First-principles data

LaYSi3 (space group #63); DFT-r2SCAN; elastic constant (C11): 149 GPa; elastic constant (C12): 46.5 GPa; elastic constant (C13): 66.1 GPa; elastic constant (C22): 183 GPa; elastic constant (C23): 46.8 GPa; elastic constant (C33): 165 GPa
Ag7Zn3Ga2 (space group #69); DFT-r2SCAN; bulk modulus: 98 GPa
MgZr6Zn2 (space group #12); DFT-r2SCAN; colour CIELAB (L*): 80; colour CIELAB (a*): 1; colour CIELAB (b*): 1; colour CIELAB (C*): 1
double perovskite Sm2CoMnO6; r2SCAN+U; other spins edge below the valence band top: 0.03 eV; other spins edge above the conduction band bottom: 0.91 eV